the Sr-Ni-Pd-Ga compound SrNiPd$_{2}$Ga$_{4}$ [R$\bar{3}$m] was studied in r2SCAN meta-GGA, where its unscreened plasma energy of free electrons equals 5.35 eV, its least unscreened plasma energy over polarisations equals 2.73 eV, its lowest plasmon equals 13.23 eV, its plasmonic quality −ε1/ε2 at 633 nm equals 0.13, its sunlight absorbed by an opaque piece equals 39 % and its daylight through a 10 nm film equals 34 %.
the scandium nickel germanide Sc$_{4}$Ni$_{7}$Ge$_{6}$ [Im$\bar{3}$m] was studied in r2SCAN meta-GGA, where its unscreened plasma energy of free electrons equals 2.34 eV, its lowest plasmon equals 17.18 eV, its plasmonic quality −ε1/ε2 at 633 nm equals 0.16, its sunlight absorbed by an opaque piece equals 43 %, its daylight through a 10 nm film equals 27 % and its mean interband ε2 from 800 to 2500 nm equals 41.
the cesium cadmium fluoride CsCd$_{2}$F$_{6}$ [P$\bar{3}$1m] was studied in r2SCAN meta-GGA, where its unscreened plasma energy of free electrons equals 0.31 eV, its least unscreened plasma energy over polarisations equals 0.09 eV, its lowest plasmon equals 0.73 eV, its width of clear window above plasmon equals 0.24 eV, its plasmonic quality −ε1/ε2 at 633 nm equals 0.11 and its sunlight absorbed by an opaque piece equals 81 %.
DyRu2Si2 [I4/mmm] was studied in r2SCAN meta-GGA, where its unscreened plasma energy of free electrons equals 4.75 eV, its least unscreened plasma energy over polarisations equals 4.25 eV, its lowest plasmon equals 18.33 eV, its sunlight absorbed by an opaque piece equals 48 %, its daylight through a 10 nm film equals 30 % and its width of hyperbolic range equals 0.00 eV.